DFT results

formula & space group & case & functional & remark & result \\
\hline
chalcopyrite copper indium diselenide & - & neutral copper-on-indium antisite (CuIn), 32-atom host supercell & DFT (PBEsol) & doubtful & total magnetic moment per cell 0.284 μ_B; largest single-site spin moment (m$_{max}$) 0.027 μ_B \\
La$_{2}$Al$_{2}$I & P6$_{3}$/mmc & neutral iodine vacancy (VI), relative to the pure elements, supercell of 40 atoms & DFT (PBEsol) & - & E$_{f}$ 4.05 eV \\
Hf2Zr2TiN5 & Immm & - & PET-OMat-S (machine-learned potential) & - & average volume per atom 11.5 Å^3/atom \\
Y$_{3}$Ag$_{3}$Pb$_{2}$Si & P$\bar{6}$2m & - & DFT (PBE) & - & E$_{form}$ -0.45 eV per atom \\